| Crystal | Symmetry | Method | Result |
|---|---|---|---|
| antiperovskite Co$_3$InN | - | r2SCAN meta-GGA | mean on site force constant (Co) 159 N/m; mean on site force constant (In) 156 N/m; mean on site force constant (N) 247 N/m |
| Li$_2$U$_3$O$_7$(PO$_4$)$_2$ | I4$_1$/amd | r2SCAN meta-GGA | mean on site force constant (Li) 68 N/m; mean on site force constant (U) 757 N/m; mean on site force constant (P) 980 N/m; mean on site force constant (O) 287 N/m |
| ScAlIrO6 | P-31c | r2SCAN meta-GGA | mean on site force constant (Sc) 166 N/m; mean on site force constant (Al) 288 N/m; mean on site force constant (Ir) 794 N/m; mean on site force constant (O) 241 N/m |
| BaV$_3$O$_8$ | P$\bar{1}$ | r2SCAN+U | mean on site force constant (Ba) 54 N/m; mean on site force constant (V) 608 N/m; mean on site force constant (O) 235 N/m |
| Y$_2$PtSi$_3$ | P6/mmm | r2SCAN meta-GGA | mean on site force constant (Y) 103 N/m; mean on site force constant (Pt) 184 N/m; mean on site force constant (Si) 182 N/m |
| GeP | R3m | r2SCAN+rVV10 | mean on site force constant (Ge) 215 N/m; mean on site force constant (P) 178 N/m |
| Ba3MgPt2O9 | P63/mmc | r2SCAN meta-GGA | mean on site force constant (Ba) 78 N/m; mean on site force constant (Mg) 131 N/m; mean on site force constant (Pt) 683 N/m; mean on site force constant (O) 169 N/m |
| VW4Se10 | R3m | r2SCAN+rVV10 | mean on site force constant (V) 222 N/m; mean on site force constant (W) 367 N/m; mean on site force constant (Se) 193 N/m |
| Ba(OH)Br | Pnma | r2SCAN meta-GGA | mean on site force constant (Ba) 92 N/m; mean on site force constant (O) 328 N/m; mean on site force constant (H) 277 N/m; mean on site force constant (Br) 31 N/m |
| Mn$_3$Co$_4$Al | I4/mmm | r2SCAN meta-GGA | mean on site force constant (Mn) 205 N/m; mean on site force constant (Co) 185 N/m; mean on site force constant (Al) 169 N/m |
| GaCr$_3$TiSe$_8$ | R3m | r2SCAN meta-GGA | mean on site force constant (Ga) 139 N/m; mean on site force constant (Cr) 164 N/m; mean on site force constant (Ti) 180 N/m; mean on site force constant (Se) 131 N/m |
| AgAuTeS3 | P21/m | r2SCAN meta-GGA | mean on site force constant (Ag) 46 N/m; mean on site force constant (Au) 218 N/m; mean on site force constant (Te) 146 N/m; mean on site force constant (S) 130 N/m |
| CoAsS | Pmn2$_1$ | r2SCAN meta-GGA | mean on site force constant (Co) 261 N/m; mean on site force constant (As) 223 N/m; mean on site force constant (S) 205 N/m |
| BeAs$_2$ | P2$_1$/c | r2SCAN meta-GGA | mean on site force constant (Be) 136 N/m; mean on site force constant (As) 190 N/m |
| ZrCu$_2$Zn | Fm$\bar{3}$m | r2SCAN meta-GGA | mean on site force constant (Zr) 180 N/m; mean on site force constant (Cu) 81 N/m; mean on site force constant (Zn) 86 N/m |
| CaSn(BO3)2 | R-3 | r2SCAN meta-GGA | mean on site force constant (Ca) 125 N/m; mean on site force constant (Sn) 440 N/m; mean on site force constant (B) 622 N/m; mean on site force constant (O) 340 N/m |
| Sn$_5$O$_2$(PO$_4$)$_2$ | P$\bar{1}$ | r2SCAN meta-GGA | mean on site force constant (Sn) 173 N/m; mean on site force constant (P) 957 N/m; mean on site force constant (O) 284 N/m |
| Y$_2$O$_2$Se | P$\bar{3}$m1 | r2SCAN meta-GGA | mean on site force constant (Y) 204 N/m; mean on site force constant (O) 159 N/m; mean on site force constant (Se) 115 N/m |
| GdRh$_3$C | Pm$\bar{3}$m | r2SCAN meta-GGA | mean on site force constant (Gd) 136 N/m; mean on site force constant (Rh) 123 N/m; mean on site force constant (C) 151 N/m |
| ZnH$_4$C$_4$O$_4$ | C2/c | r2SCAN meta-GGA | mean on site force constant (Zn) 189 N/m; mean on site force constant (H) 225 N/m; mean on site force constant (C) 848 N/m; mean on site force constant (O) 431 N/m |
| Pa$_2$N$_3$Cl | C2/m | r2SCAN+rVV10 | mean on site force constant (Pa) 357 N/m; mean on site force constant (N) 198 N/m; mean on site force constant (Cl) 62 N/m |
| CaFe$_3$O$_5$ | Cmcm | r2SCAN+U | mean on site force constant (Ca) 148 N/m; mean on site force constant (Fe) 207 N/m; mean on site force constant (O) 170 N/m |
| K$_2$Sb$_4$O$_{11}$ | C2/m | r2SCAN meta-GGA | mean on site force constant (K) 16 N/m; mean on site force constant (Sb) 598 N/m; mean on site force constant (O) 243 N/m |
| SrGa$_4$O$_7$ | C2/c | r2SCAN meta-GGA | mean on site force constant (Sr) 115 N/m; mean on site force constant (Ga) 381 N/m; mean on site force constant (O) 253 N/m |
| 1:2 ordered perovskite Ba$_3$CoNb$_2$O$_9$ | - | r2SCAN+U | mean on site force constant (Ba) 109 N/m; mean on site force constant (Co) 144 N/m; mean on site force constant (Nb) 461 N/m; mean on site force constant (O) 171 N/m |
| SrSF | Cmce | r2SCAN meta-GGA | mean on site force constant (Sr) 103 N/m; mean on site force constant (S) 124 N/m; mean on site force constant (F) 65 N/m |
| SrCaZnSbAs | Cmc2$_1$ | r2SCAN+rVV10 | mean on site force constant (Sr) 68 N/m; mean on site force constant (Ca) 80 N/m; mean on site force constant (Zn) 66 N/m; mean on site force constant (Sb) 101 N/m; mean on site force constant (As) 99 N/m |
| Ba2As2O5 | P21/c | r2SCAN meta-GGA | mean on site force constant (Ba) 95 N/m; mean on site force constant (As) 394 N/m; mean on site force constant (O) 168 N/m |
| Sr$_3$SiO$_5$ | P4/ncc | r2SCAN meta-GGA | mean on site force constant (Sr) 120 N/m; mean on site force constant (Si) 743 N/m; mean on site force constant (O) 220 N/m |
| alpha-IrSn$_4$ | - | r2SCAN meta-GGA | mean on site force constant (Ir) 168 N/m; mean on site force constant (Sn) 108 N/m |
| K3Cr11S18 | C2/m | r2SCAN meta-GGA | mean on site force constant (K) 25 N/m; mean on site force constant (Cr) 185 N/m; mean on site force constant (S) 144 N/m |
| TaS$_3$ | C2/m | r2SCAN+rVV10 | mean on site force constant (Ta) 307 N/m; mean on site force constant (S) 174 N/m |